First-principles data

crystal & symmetry & system & measured & theory & result \\
\hline
CuCaP & P63/mmc, hexagonal & +1.5% strain applied along the [0001] axis & - & DFT (r2SCAN) & volume 19 Å³/atom \\
δ′-Ti2N & I41/amd, tetragonal & (001) in-plane biaxial strain of +1.5% & unstrained Ti2N (P42/mnm): density = 4.913 g/cm³ (X-ray density); unstrained Ti2N (δ', I41/amd): a = 4.144, c = 8.787 Å & DFT-PBE & lattice constant a 4.211 Å; lattice constant c 8.794 Å; density 4.675 g/cm³; mean distance to the nearest neighbour 2.040 Å; shortest distance from N to its first shell of neighbours 2.040 Å; longest distance from N to its first shell of neighbours 2.111 Å \\